{"formula": "tetragonal V-Cr-Ru compound V₄CrRu", "sg": "P4/mmm", "xc": "r²SCAN", "volume per atom [Å3/atom]": 12.9}
{"formula": "Cd2Zn2Hg2S3Se3", "sg": "P1", "case": "P1 order with 50% unlike pairs", "xc": "GGA-PBEsol", "volume per atom [Å3/atom]": 24.6}
{"formula": "rhombohedral Pd-Co-Ni compound Pd₂Co₃Ni₂", "sg": "R3m", "xc": "EAM (force field)", "volume per atom [Å3/atom]": 12.4}
{"formula": "monoclinic Fe-Co-Ni compound Fe₆CoNi₅", "sg": "P2/m", "case": "9 GPa", "xc": "GGA-PBEsol", "volume per atom [Å3/atom]": 10.3}